A Ga atom (neighbours O at 1.84, 1.85 and 1.96 Å; nearest metal Ga at 2.88 Å; 1.8 Å from the defect) with the most spin in its sphere at an O vacancy (charge +1; the missing O was bonded to 1 In and 2 Ga; nearest metals Ga at 1.8 Å, In at 2.3 Å, Ga at 2.6 Å, Ga at 3.4 Å and Ga at 3.8 Å) in amorphous InGaZnO_x (In/Ga/Zn molar ratio 2/3/1) was studied in DFT (r2SCAN) (remark: not checked against measurements; a learned potential made the glass; this method's Ga and In couplings were 30 to 70% too small in two measured radicals; the isotropic part lacks core polarization; this form is never the stable one in HSE06), where its isotropic hyperfine parameter for ⁶⁹Ga equals 2474 MHz, its ⁶⁹Ga hyperfine tensor principal component with the smallest absolute value equals 2408 MHz, its ⁶⁹Ga hyperfine coupling Ayy (intermediate-magnitude principal value) equals 2409 MHz and its largest-magnitude principal value of the ⁶⁹Ga hyperfine tensor equals 2604 MHz. The metal with the most spin at an O vacancy (charge +1) in amorphous InGaZnO4 cooled from the melt at 3 K/ps was studied in DFT (r2SCAN) (remark: not checked against measurements; a learned potential made the glass; this method's Ga and In couplings were 30 to 70% too small in two measured radicals; the isotropic part lacks core polarization; such forms are almost never the stable ones; some sites may ionize in a larger cell), where its isotropic ⁶⁹Ga hyperfine coupling (mean over 19 sites where that is Ga) equals 1754 MHz, its isotropic ⁶⁹Ga hyperfine coupling (lowest of 19 sites where that is Ga) equals 542 MHz, its isotropic ⁶⁹Ga hyperfine coupling (highest of 19 sites where that is Ga) equals 3026 MHz and its scatter (1σ) of the isotropic ⁶⁹Ga hyperfine coupling (over 19 sites where that is Ga) equals 666 MHz. A Ga atom (neighbours O at 1.83, 1.86 and 1.91 Å; nearest metal Ga at 2.74 Å; 1.73 Å from the defect) with the most spin in its sphere at an O vacancy (charge +1; the missing O was bonded to 3 Ga; nearest metals Ga at 1.7 Å, Ga at 1.7 Å, Ga at 1.8 Å, Ga at 3.7 Å and Ga at 3.7 Å) in non-crystalline Ga2O3 was studied in DFT (r2SCAN) (remark: not checked against measurements; a learned potential made the glass; this method's Ga and In couplings were 30 to 70% too small in two measured radicals; the isotropic part lacks core polarization; this form is never the stable one in HSE06), where its isotropic hyperfine parameter for ⁶⁹Ga equals 1462 MHz, its ⁶⁹Ga hyperfine tensor principal component with the smallest absolute value equals 1400 MHz, its ⁶⁹Ga hyperfine coupling Ayy (intermediate-magnitude principal value) equals 1404 MHz and its largest-magnitude principal value of the ⁶⁹Ga hyperfine tensor equals 1583 MHz. Within LAK on r²SCAN geometries, a Ga atom (neighbours O at 1.78, 1.80 and 1.83 Å; nearest metal Ga at 2.77 Å; 1.9 Å from the defect) with the most spin in its sphere at an O vacancy (charge +1; the missing O was bonded to 2 Ga and 1 Zn; nearest metals Ga at 1.9 Å, Ga at 1.9 Å, Zn at 2.6 Å, Ga at 3.1 Å and Ga at 3.3 Å) in non-crystalline Ga-Zn oxide of metal composition Ga:Zn = 5:1 (remark: not checked against measurements; a learned potential made the glass; the isotropic part lacks core polarization; this form is never the stable one in HSE06) is found to have an isotropic hyperfine parameter for ⁶⁹Ga of 661 MHz, a ⁶⁹Ga hyperfine tensor principal component with the smallest absolute value of 596 MHz, a ⁶⁹Ga hyperfine coupling Ayy (intermediate-magnitude principal value) of 599 MHz and a largest-magnitude principal value of the ⁶⁹Ga hyperfine tensor of 789 MHz. A Ga atom (neighbours O at 1.78, 1.85 and 1.85 Å; nearest metal In at 3.01 Å; 1.67 Å from the defect) at an O vacancy (charge +1; the missing O was bonded to 1 In, 1 Ga and 1 Zn; nearest metals Ga at 1.7 Å, In at 2.0 Å, Zn at 2.5 Å, Ga at 3.2 Å and Ga at 3.5 Å) in amorphous InGaZnO_x (In/Ga/Zn molar ratio 1/4/1) was studied in DFT (r2SCAN) (remark: not checked against measurements; a learned potential made the glass; this method's Ga and In couplings were 30 to 70% too small in two measured radicals; the isotropic part lacks core polarization; this form is never the stable one in HSE06), where its isotropic hyperfine parameter for ⁶⁹Ga equals 754 MHz, its ⁶⁹Ga hyperfine tensor principal component with the smallest absolute value equals 701 MHz, its ⁶⁹Ga hyperfine coupling Ayy (intermediate-magnitude principal value) equals 705 MHz and its largest-magnitude principal value of the ⁶⁹Ga hyperfine tensor equals 856 MHz. A Ga atom (neighbours O at 1.84, 1.84, 1.85 and 1.90 Å; nearest metal Ga at 3.17 Å; 4.08 Å from the defect) at an O vacancy (charge +1; the missing O was bonded to 3 Ga; nearest metals Ga at 1.6 Å, Ga at 1.8 Å, Ga at 2.1 Å, Ga at 3.2 Å and Ga at 3.9 Å) in non-crystalline In-Ga oxide of metal composition In:Ga = 1:5 was studied in HSE06 on r²SCAN geometries (remark: not checked against measurements; a learned potential made the glass; this method's Ga and In couplings were 30 to 70% too small in two measured radicals; the isotropic part lacks core polarization; this form is never the stable one in HSE06), where its isotropic hyperfine parameter for ⁶⁹Ga equals 64.0 MHz, its ⁶⁹Ga hyperfine tensor principal component with the smallest absolute value equals 60.6 MHz, its ⁶⁹Ga hyperfine coupling Ayy (intermediate-magnitude principal value) equals 60.6 MHz and its largest-magnitude principal value of the ⁶⁹Ga hyperfine tensor equals 70.7 MHz. Within HSE06 on r²SCAN geometries, a Ga atom (neighbours O at 1.81, 1.85 and 1.91 Å; nearest metal Zn at 2.76 Å; 1.59 Å from the defect) with the most spin in its sphere at an O vacancy (charge +1; the missing O was bonded to 2 Ga and 1 Zn; nearest metals Ga at 1.6 Å, Zn at 1.8 Å, Ga at 2.1 Å, Zn at 3.4 Å and Zn at 3.4 Å) in amorphous Ga-Zn oxide (Ga:Zn = 1:5) (remark: not checked against measurements; a learned potential made the glass; this method's Ga and In couplings were 30 to 70% too small in two measured radicals; the isotropic part lacks core polarization; this form is never the stable one in HSE06) is found to have an isotropic hyperfine parameter for ⁶⁹Ga of 1747 MHz, a ⁶⁹Ga hyperfine tensor principal component with the smallest absolute value of 1670 MHz, a ⁶⁹Ga hyperfine coupling Ayy (intermediate-magnitude principal value) of 1672 MHz and a largest-magnitude principal value of the ⁶⁹Ga hyperfine tensor of 1899 MHz. Within HSE06 on r²SCAN geometries, a Ga atom (neighbours O at 1.79, 1.82 and 1.83 Å; nearest metal In at 2.87 Å; 2.52 Å from the defect) with the most spin in its sphere at an O vacancy holding one H (charge 0; as H on metal; the missing O was bonded to 2 Ga and 1 Zn; nearest metals Ga at 1.9 Å, Zn at 1.9 Å, Ga at 2.5 Å, Ga at 3.2 Å and In at 3.4 Å) in amorphous InGaZnO_x (In/Ga/Zn molar ratio 1/3/2) (remark: not checked against measurements; a learned potential made the glass; this method's Ga and In couplings were 30 to 70% too small in two measured radicals; the isotropic part lacks core polarization; this form is never the stable one in HSE06) is found to have an isotropic hyperfine parameter for ⁶⁹Ga of 1063 MHz, a ⁶⁹Ga hyperfine tensor principal component with the smallest absolute value of 1006 MHz, a ⁶⁹Ga hyperfine coupling Ayy (intermediate-magnitude principal value) of 1009 MHz and a largest-magnitude principal value of the ⁶⁹Ga hyperfine tensor of 1174 MHz. A Ga atom (neighbours O at 1.86, 1.93, 1.98 and 1.99 Å; nearest metal Ga at 2.83 Å; 1.75 Å from the defect) with the most spin in its sphere at an O vacancy (charge +1; the missing O was bonded to 1 Ga and 2 Zn; nearest metals Ga at 1.8 Å, Zn at 2.1 Å, Zn at 2.3 Å, Zn at 3.2 Å and Ga at 3.4 Å) in non-crystalline Ga-Zn oxide of metal composition Ga:Zn = 1:2 was studied in DFT (r2SCAN) (remark: not checked against measurements; a learned potential made the glass; it may ionize in a larger cell; this method's Ga and In couplings were 30 to 70% too small in two measured radicals; the isotropic part lacks core polarization; this form is never the stable one in HSE06), where its isotropic hyperfine parameter for ⁶⁹Ga equals 1525 MHz, its ⁶⁹Ga hyperfine tensor principal component with the smallest absolute value equals 1488 MHz, its ⁶⁹Ga hyperfine coupling Ayy (intermediate-magnitude principal value) equals 1489 MHz and its largest-magnitude principal value of the ⁶⁹Ga hyperfine tensor equals 1597 MHz. Within LAK on r²SCAN geometries, a Ga atom (neighbours O at 1.83, 1.84, 1.86 and 1.91 Å; nearest metal Zn at 3.05 Å; 2.6 Å from the defect) at interstitial H (charge 0; as H on metal; nearest metals Zn at 1.8 Å, Ga at 2.6 Å, Ga at 2.7 Å, Ga at 2.8 Å and Ga at 2.9 Å) in amorphous Ga-Zn oxide (Ga:Zn = 1:1) (remark: a learned potential made the glass; the isotropic part lacks core polarization; this form is never the stable one in HSE06) is found to have an isotropic hyperfine parameter for ⁶⁹Ga of -39.7 MHz, a ⁶⁹Ga hyperfine tensor principal component with the smallest absolute value of -38.1 MHz, a ⁶⁹Ga hyperfine coupling Ayy (intermediate-magnitude principal value) of -39.8 MHz and a largest-magnitude principal value of the ⁶⁹Ga hyperfine tensor of -41.3 MHz. Within LAK on r²SCAN geometries, a Ga atom (neighbours O at 1.85, 1.94, 1.97, 1.99 and 2.04 Å; nearest metal Ga at 2.84 Å; 4.25 Å from the defect) at an O vacancy holding one H (charge 0; as H on metal; the missing O was bonded to 3 In and 1 Ga; nearest metals Zn at 1.7 Å, Ga at 1.8 Å, In at 2.5 Å, Zn at 2.9 Å and Zn at 3.5 Å) in amorphous InGaZnO_x (In/Ga/Zn molar ratio 3/1/2) (remark: not checked against measurements; a learned potential made the glass; the isotropic part lacks core polarization; this form is never the stable one in HSE06) is found to have an isotropic hyperfine parameter for ⁶⁹Ga of 46.8 MHz, a ⁶⁹Ga hyperfine tensor principal component with the smallest absolute value of 44.9 MHz, a ⁶⁹Ga hyperfine coupling Ayy (intermediate-magnitude principal value) of 45.2 MHz and a largest-magnitude principal value of the ⁶⁹Ga hyperfine tensor of 50.5 MHz. Within LAK on r²SCAN geometries, a Ga atom (neighbours O at 1.88, 1.94, 2.11 and 2.12 Å; nearest metal Ga at 2.87 Å; 1.88 Å from the defect) with the most spin in its sphere at an O vacancy (charge +1; the missing O was bonded to 2 In and 1 Ga; nearest metals Ga at 1.9 Å, In at 2.7 Å, Ga at 3.0 Å, Ga at 3.2 Å and In at 3.2 Å) in non-crystalline In-Ga oxide of metal composition In:Ga = 1:2 (remark: not checked against measurements; a learned potential made the glass; it may ionize in a larger cell; the isotropic part lacks core polarization; this form is never the stable one in HSE06) is found to have an isotropic hyperfine parameter for ⁶⁹Ga of 4059 MHz, a ⁶⁹Ga hyperfine tensor principal component with the smallest absolute value of 3983 MHz, a ⁶⁹Ga hyperfine coupling Ayy (intermediate-magnitude principal value) of 3990 MHz and a largest-magnitude principal value of the ⁶⁹Ga hyperfine tensor of 4205 MHz. A Ga atom (neighbours O at 1.83, 1.84 and 1.88 Å; nearest metal In at 3.14 Å; 1.79 Å from the defect) with the most spin in its sphere at an O vacancy (charge +1; the missing O was bonded to 2 In and 1 Ga; nearest metals Ga at 1.8 Å, In at 2.1 Å, In at 2.7 Å, In at 2.9 Å and In at 3.7 Å) in non-crystalline In-Ga oxide of metal composition In:Ga = 3:1 was studied in LAK on r²SCAN geometries (remark: not checked against measurements; a learned potential made the glass; the isotropic part lacks core polarization; this form is never the stable one in HSE06), where its isotropic hyperfine parameter for ⁶⁹Ga equals 1836 MHz, its ⁶⁹Ga hyperfine tensor principal component with the smallest absolute value equals 1763 MHz, its ⁶⁹Ga hyperfine coupling Ayy (intermediate-magnitude principal value) equals 1765 MHz and its largest-magnitude principal value of the ⁶⁹Ga hyperfine tensor equals 1979 MHz. Within DFT (r2SCAN), a Ga atom (neighbours O at 1.83, 1.83 and 1.83 Å; nearest metal In at 3.06 Å; 2.01 Å from the defect) at an O vacancy (charge +1; the missing O was bonded to 1 In, 2 Ga and 1 Zn; nearest metals In at 2.0 Å, Ga at 2.0 Å, Zn at 2.5 Å, Ga at 2.5 Å and Ga at 3.5 Å) in amorphous InGaZnO_x (In/Ga/Zn molar ratio 3/2/1) (remark: not checked against measurements; a learned potential made the glass; this method's Ga and In couplings were 30 to 70% too small in two measured radicals; the isotropic part lacks core polarization; this form is never the stable one in HSE06) is found to have an isotropic hyperfine parameter for ⁶⁹Ga of 639 MHz, a ⁶⁹Ga hyperfine tensor principal component with the smallest absolute value of 588 MHz, a ⁶⁹Ga hyperfine coupling Ayy (intermediate-magnitude principal value) of 592 MHz and a largest-magnitude principal value of the ⁶⁹Ga hyperfine tensor of 738 MHz. A Ga atom (neighbours O at 1.78, 1.84 and 1.91 Å; nearest metal In at 3.01 Å; 2.72 Å from the defect) with the most spin in its sphere at an O vacancy (charge +1; the missing O was bonded to 2 In, 1 Ga and 1 Zn; nearest metals In at 2.4 Å, In at 2.4 Å, Zn at 2.5 Å, Ga at 2.7 Å and Ga at 3.2 Å) in amorphous In-Ga-Zn oxide (In:Ga:Zn = 2:1:3) was studied in HSE06 on r²SCAN geometries (remark: not checked against measurements; a learned potential made the glass; it may ionize in a larger cell; this method's Ga and In couplings were 30 to 70% too small in two measured radicals; the isotropic part lacks core polarization; this form is never the stable one in HSE06), where its isotropic hyperfine parameter for ⁶⁹Ga equals 838 MHz, its ⁶⁹Ga hyperfine tensor principal component with the smallest absolute value equals 791 MHz, its ⁶⁹Ga hyperfine coupling Ayy (intermediate-magnitude principal value) equals 798 MHz and its largest-magnitude principal value of the ⁶⁹Ga hyperfine tensor equals 926 MHz. Within LAK on r²SCAN geometries, a Ga atom (neighbours O at 1.84, 1.88, 1.90 and 2.08 Å; nearest metal Ga at 2.85 Å; 2.0 Å from the defect) at an O vacancy (charge +1; the missing O was bonded to 1 In and 2 Ga; nearest metals Ga at 1.7 Å, Ga at 2.0 Å, In at 2.3 Å, In at 3.5 Å and In at 3.5 Å) in non-crystalline In-Ga oxide of metal composition In:Ga = 1:1 (remark: not checked against measurements; a learned potential made the glass; the isotropic part lacks core polarization; this form is never the stable one in HSE06) is found to have an isotropic hyperfine parameter for ⁶⁹Ga of 765 MHz, a ⁶⁹Ga hyperfine tensor principal component with the smallest absolute value of 727 MHz, a ⁶⁹Ga hyperfine coupling Ayy (intermediate-magnitude principal value) of 729 MHz and a largest-magnitude principal value of the ⁶⁹Ga hyperfine tensor of 839 MHz.